DFT results

compound	system	functional	remark	effective co-ordination number of strontium	maximum atomic displacement of Sr relative to its ideal position [Å]	maximum atomic displacement of O relative to its ideal position [Å]
rock-salt CaO with 4 Sr for Ca in 16 formula units	one quasi-random cell, stress-free, space group Fmm2	r²SCAN+rVV10	not checked against measurements	6	0.04	0.11